DFT results

an O vacancy near the interface of SiO2 on Si3N4 (model 2), 0.6 Å into the amorphous SiO2 from interface 1, at a site bonded to 2 Si by HISS (remark: one site in one model; shallow levels aren't counted) => most stable defect charge state with the Fermi energy at the amorphous Si<sub>3</sub>N<sub>4</sub> valence-band edge 2 e, stable defect charge for the Fermi level at the bottom of the conduction band of amorphous Si<sub>3</sub>N<sub>4</sub> -1 e